Calculated properties

Crystal, Space group, Case, Theory, Remark, Result
cubic HfCu, Pm-3m, -, GGA-PBEsol, -, density of states within about 0.2 eV of the Fermi level 1.459 states/eV per atom; mean Fermi velocity 2.597 10⁵ m/s; shear modulus (Hill average) 28.94 GPa; Young's modulus (Hill average) 81.30 GPa; elastic constant C11 159.7 GPa; elastic constant C12 133.4 GPa
trigonal PbGe3, P3m1, -, GGA-PBE, -, density of states within about 0.2 eV of the Fermi level 0.169 states/eV per atom
HfTe2, P-3m1, -, optB88-vdW, -, density of states within about 0.2 eV of the Fermi level 0.229 states/eV per atom; mean Fermi velocity 4.068 10⁵ m/s
Hf2W, Cmmm, -, WC, -, density of states within about 0.2 eV of the Fermi level 1.326 states/eV per atom
AgIn4AuSn4, C2, -, revPBE, -, density of states within about 0.2 eV of the Fermi level 0.423 states/eV per atom
titanium nitride, -, -, WC, -, density of states within about 0.2 eV of the Fermi level 0.402 states/eV per atom; mean Fermi velocity 7.357 10⁵ m/s
monoclinic AuCu3Sn4, P2/m, [100] axis strained uniaxially by -1.5%, vdW-DF-cx, "doubtful: the k-mesh, or the interpolation on it, may be too coarse", density of states within about 0.2 eV of the Fermi level 0.324 states/eV per atom
monoclinic NbTi2Si2Ge, P2/m, +4.5% (001) biaxial strain, WC, -, density of states within about 0.2 eV of the Fermi level 0.588 states/eV per atom
hexagonal Ti3Co3Ge2Si, P-6, "+3.6% [1-100] uniaxial strain, lateral dimensions fixed", DFT-LDA, -, density of states within about 0.2 eV of the Fermi level 0.854 states/eV per atom
trigonal AuNiPdIn, P3m1, -, LAK, doubtful, density of states within about 0.2 eV of the Fermi level 0.720 states/eV per atom; mean Fermi velocity 3.677 10⁵ m/s
cubic Hf3ScN4, Pm-3m, -, GGA-PBEsol, -, density of states within about 0.2 eV of the Fermi level 0.256 states/eV per atom
orthorhombic MoAg, Cmmm, +1% (100) biaxial strain, GGA-PBEsol, -, density of states within about 0.2 eV of the Fermi level 0.711 states/eV per atom; mean Fermi velocity 5.445 10⁵ m/s
DyPdBi, F-43m, -, SCAN, not the ground state, density of states within about 0.2 eV of the Fermi level 2.560 states/eV per atom; mean Fermi velocity 0.557 10⁵ m/s; spin polarisation near the Fermi level -93.04 %; largest spin moment on one atom 4.743 μB
orthorhombic ordered Zr0.5Ti0.5Ge, Pmmn, -, GGA-PBEsol, -, density of states within about 0.2 eV of the Fermi level 0.403 states/eV per atom
Sc6SnB2Sb, P4/mmm, -, GGA-PBEsol, -, density of states within about 0.2 eV of the Fermi level 0.365 states/eV per atom
CuNiCl4, Cmmm, -, GGA-PBE, -, density of states within about 0.2 eV of the Fermi level 0.564 states/eV per atom; spin polarisation near the Fermi level 76.26 %; largest spin moment on one atom 1.192 μB
orthorhombic ordered Zr0.25Hf0.75Si, Pmm2, lattice fixed to that of ZrTi3Si4, GGA-PBEsol, -, density of states within about 0.2 eV of the Fermi level 0.397 states/eV per atom
trigonal SnMoSe4, P-3m1, lattice fixed to that of SnMoS4, DFT-LDA, doubtful, density of states within about 0.2 eV of the Fermi level 0.231 states/eV per atom
hexagonal hafnium nitride, P6_3/mmc, -, PW91, -, density of states within about 0.2 eV of the Fermi level 0.259 states/eV per atom
monoclinic PtPdCo2Ge4, Pm, -, r²SCAN, -, density of states within about 0.2 eV of the Fermi level 0.253 states/eV per atom
tetragonal ordered Hf0.75Ti0.25N, I4/mmm, -, LAK, -, density of states within about 0.2 eV of the Fermi level 0.343 states/eV per atom
tetragonal Sr2ZrRuO6, I4/m, -, GGA-PBEsol, -, density of states within about 0.2 eV of the Fermi level 0.261 states/eV per atom; spin polarisation near the Fermi level -91.72 %; largest spin moment on one atom 1.387 μB
L12 NaPb3, -, -, GGA-PBEsol, "doubtful: the k-mesh, or the interpolation on it, may be too coarse", density of states within about 0.2 eV of the Fermi level 0.505 states/eV per atom
monoclinic VWS4, Cm, -, PBE+D3(BJ), -, density of states within about 0.2 eV of the Fermi level 0.479 states/eV per atom